{"formula": "Bi12Ba2Te21", "sg": "R-3, #148", "xc": "r2SCAN+rVV10", "formation energy [eV/atom]": -0.41}
{"formula": "Mn2Pa", "sg": "Cmcm, #63", "xc": "DFT-r2SCAN", "formation energy [eV/atom]": -0.03}
{"formula": "Cd3TeSe2", "sg": "I-4m2, #119", "xc": "r2SCAN+rVV10", "formation energy [eV/atom]": -0.65}
{"formula": "Na7C18(BH4)3", "sg": "P3m1, #156", "xc": "r2SCAN+rVV10", "formation energy [eV/atom]": -0.17}
{"formula": "strontium yttrium oxide (SrY2O4)", "sg": "R3m, #160", "xc": "HSEsol", "formation energy [eV/atom]": -3.45}
{"formula": "CuZn3S4", "sg": "I-42m", "xc": "DFT-r2SCAN", "formation energy [eV/atom]": -0.75}
{"formula": "Zr2InSc3N6", "sg": "P-3m1, #164", "xc": "DFT-r2SCAN", "formation energy [eV/atom]": -1.72}
{"formula": "Al8Zr23", "sg": "P4/mmm, #123", "case": "no spin", "xc": "DFT-r2SCAN", "formation energy [eV/atom]": -0.25}